Simulation summary

Boltzmann transport at a constant relaxation time (r2SCAN's bands fitted to HSE06's, with spin-orbit coupling) gives CdSb2 (space group I4_122) (temperature: 600, bands: hse06, doping: 19) an n-type Seebeck coefficient S (10¹⁹ cm⁻³, 600 K, CRTA) of -192 uV/K, a transport effective mass at an electron density of 10¹⁹ cm⁻³ and 600 K of 0.16 m0, an electron Fermi-surface complexity factor (carrier density 10¹⁹ cm⁻³, T = 600 K) of 1.5, a peak thermoelectric power factor (PF) for electrons at 600 K with a constant relaxation time of 10 fs of 9.4 μW/(cm K²), a doping-optimised n-type power factor along the most favourable axis at 600 K for a 10 fs scattering time of 14.1 μW/(cm K²) and a ratio of the maximum n-type power factor along the best axis to the worst-axis power factor at the same carrier concentration and 600 K of 2.0. Boltzmann transport at a constant relaxation time (r2SCAN's bands fitted to HSE06's, with spin-orbit coupling) gives chalcopyrite AgInS2 (space group I-42d) (temperature: 600, bands: hse06, doping: 19) an n-type Seebeck coefficient S (10¹⁹ cm⁻³, 600 K, CRTA) of -174 uV/K, a transport effective mass at an electron density of 10¹⁹ cm⁻³ and 600 K of 0.20 m0, an electron Fermi-surface complexity factor (carrier density 10¹⁹ cm⁻³, T = 600 K) of 0.8, a peak thermoelectric power factor (PF) for electrons at 600 K with a constant relaxation time of 10 fs of 4.4 μW/(cm K²), a doping-optimised n-type power factor along the most favourable axis at 600 K for a 10 fs scattering time of 4.6 μW/(cm K²) and a ratio of the maximum n-type power factor along the best axis to the worst-axis power factor at the same carrier concentration and 600 K of 1.0. Boltzmann transport at a constant relaxation time (r2SCAN's bands fitted to HSE06's, with spin-orbit coupling) predicts that CuAuWTe4 (space group I222) (temperature: 600, bands: hse06, doping: 19) has an n-type Seebeck coefficient S (10¹⁹ cm⁻³, 600 K, CRTA) of -514 uV/K, a transport effective mass at an electron density of 10¹⁹ cm⁻³ and 600 K of 2.12 m0, an electron Fermi-surface complexity factor (carrier density 10¹⁹ cm⁻³, T = 600 K) of 1.5, a peak thermoelectric power factor (PF) for electrons at 600 K with a constant relaxation time of 10 fs of 23.2 μW/(cm K²), a doping-optimised n-type power factor along the most favourable axis at 600 K for a 10 fs scattering time of 31.7 μW/(cm K²) and a ratio of the maximum n-type power factor along the best axis to the worst-axis power factor at the same carrier concentration and 600 K of 2.9. Boltzmann transport at a constant relaxation time (r2SCAN's bands fitted to HSE06's, with spin-orbit coupling) predicts that Na2InGaGe4 (space group Cc) (temperature: 600, bands: hse06, doping: 19) has an n-type Seebeck coefficient S (10¹⁹ cm⁻³, 600 K, CRTA) of -424 uV/K, a transport effective mass at an electron density of 10¹⁹ cm⁻³ and 600 K of 0.40 m0, an electron Fermi-surface complexity factor (carrier density 10¹⁹ cm⁻³, T = 600 K) of 6.2, a peak thermoelectric power factor (PF) for electrons at 600 K with a constant relaxation time of 10 fs of 47.2 μW/(cm K²), a doping-optimised n-type power factor along the most favourable axis at 600 K for a 10 fs scattering time of 54.8 μW/(cm K²) and a ratio of the maximum n-type power factor along the best axis to the worst-axis power factor at the same carrier concentration and 600 K of 1.6. Boltzmann transport at a constant relaxation time (r2SCAN's bands fitted to HSE06's, with spin-orbit coupling) gives InSiTe3 (space group R-3) (temperature: 600, bands: hse06, doping: 19) an n-type Seebeck coefficient S (10¹⁹ cm⁻³, 600 K, CRTA) of -439 uV/K, a transport effective mass at an electron density of 10¹⁹ cm⁻³ and 600 K of 0.55 m0, an electron Fermi-surface complexity factor (carrier density 10¹⁹ cm⁻³, T = 600 K) of 4.6, a peak thermoelectric power factor (PF) for electrons at 600 K with a constant relaxation time of 10 fs of 35.3 μW/(cm K²), a doping-optimised n-type power factor along the most favourable axis at 600 K for a 10 fs scattering time of 45.0 μW/(cm K²) and a ratio of the maximum n-type power factor along the best axis to the worst-axis power factor at the same carrier concentration and 600 K of 2.8. Boltzmann transport at a constant relaxation time (r2SCAN's bands fitted to HSE06's, with spin-orbit coupling) gives CdTe2 (space group Pa-3) (temperature: 600, bands: hse06, doping: 19) an n-type Seebeck coefficient S (10¹⁹ cm⁻³, 600 K, CRTA) of -428 uV/K, a transport effective mass at an electron density of 10¹⁹ cm⁻³ and 600 K of 0.49 m0, an electron Fermi-surface complexity factor (carrier density 10¹⁹ cm⁻³, T = 600 K) of 4.8, a peak thermoelectric power factor (PF) for electrons at 600 K with a constant relaxation time of 10 fs of 34.4 μW/(cm K²), a doping-optimised n-type power factor along the most favourable axis at 600 K for a 10 fs scattering time of 34.4 μW/(cm K²) and a ratio of the maximum n-type power factor along the best axis to the worst-axis power factor at the same carrier concentration and 600 K of 1.0. Boltzmann transport at a constant relaxation time (r2SCAN's bands fitted to HSE06's, with spin-orbit coupling) gives AuSbTe (space group C2/c) (temperature: 600, bands: hse06, doping: 19) an n-type Seebeck coefficient S (10¹⁹ cm⁻³, 600 K, CRTA) of -346 uV/K, a transport effective mass at an electron density of 10¹⁹ cm⁻³ and 600 K of 0.29 m0, an electron Fermi-surface complexity factor (carrier density 10¹⁹ cm⁻³, T = 600 K) of 6.1, a peak thermoelectric power factor (PF) for electrons at 600 K with a constant relaxation time of 10 fs of 42.8 μW/(cm K²), a doping-optimised n-type power factor along the most favourable axis at 600 K for a 10 fs scattering time of 68.4 μW/(cm K²) and a ratio of the maximum n-type power factor along the best axis to the worst-axis power factor at the same carrier concentration and 600 K of 3.1. Boltzmann transport at a constant relaxation time (r2SCAN's bands fitted to HSE06's, with spin-orbit coupling) predicts that BiSb3Te6 (space group R-3m) (temperature: 600, bands: hse06, doping: 19) has an n-type Seebeck coefficient S (10¹⁹ cm⁻³, 600 K, CRTA) of -108 uV/K, a transport effective mass at an electron density of 10¹⁹ cm⁻³ and 600 K of 0.20 m0, an electron Fermi-surface complexity factor (carrier density 10¹⁹ cm⁻³, T = 600 K) of 2.4, a peak thermoelectric power factor (PF) for electrons at 600 K with a constant relaxation time of 10 fs of 10.5 μW/(cm K²), a doping-optimised n-type power factor along the most favourable axis at 600 K for a 10 fs scattering time of 16.3 μW/(cm K²) and a ratio of the maximum n-type power factor along the best axis to the worst-axis power factor at the same carrier concentration and 600 K of 1.5. Boltzmann transport at a constant relaxation time (r2SCAN's bands fitted to HSE06's, with spin-orbit coupling) predicts that CaZn2As2 (space group P-3m1) (temperature: 600, bands: hse06, doping: 19) has an n-type Seebeck coefficient S (10¹⁹ cm⁻³, 600 K, CRTA) of -404 uV/K, a transport effective mass at an electron density of 10¹⁹ cm⁻³ and 600 K of 0.27 m0, an electron Fermi-surface complexity factor (carrier density 10¹⁹ cm⁻³, T = 600 K) of 8.9, a peak thermoelectric power factor (PF) for electrons at 600 K with a constant relaxation time of 10 fs of 54.8 μW/(cm K²), a doping-optimised n-type power factor along the most favourable axis at 600 K for a 10 fs scattering time of 77.7 μW/(cm K²) and a ratio of the maximum n-type power factor along the best axis to the worst-axis power factor at the same carrier concentration and 600 K of 8.5.